First-principles data

Formula; Case; Method; Remark; Log10 of the net rate per site in s⁻¹, ignoring competing reactions (150 °C); Log10 of the net rate per site in s⁻¹, ignoring competing reactions (250 °C); Log10 of the net rate per site in s⁻¹, ignoring competing reactions (350 °C); Log10 of the net rate per site in s⁻¹, ignoring competing reactions (450 °C)
dehydrated amorphous SiO2 with 1.4 free OH groups per nm² and strained, exposed Si atoms; reaction O-H* + SiMe3(NMe2) → O-SiMe3* + HNMe2 (SiMe3(NMe2) = (dimethylamino)trimethylsilane), cell footprint 1.45 nm², gas pressure set to 10 Pa; transition-state theory on optB88-vdW//r2SCAN+rVV10; "r2SCAN+rVV10 missed its lab check on sticking probabilities; one patch of a glass that a learned potential made; the slab has a lower form; with estimated vibrations"; -0.4; 2.5; 3.3; 2.8